{"formula": "WIrB4", "sg": "Pmma, No. 51", "xc": "r²SCAN", "magnetization M [μB/atom]": 0.00}
{"formula": "Cs3SbS3", "sg": "Cmc21, No. 36", "xc": "r²SCAN+rVV10", "magnetization M [μB/atom]": 0.00}